First-principles data

Task: estimate the DFT (PBEsol) result for In2GaTe3 (space group P-3m1).
Answer: DOS within ~0.4 eV of E_F 0.403 states/eV per atom

Task: estimate the DFT (r2SCAN) result for a (110)-oriented surface of RuIrCo3 (space group I4mm) (5.5 Å thick) (remark: doubtful).
Answer: work function Φ 4.8 eV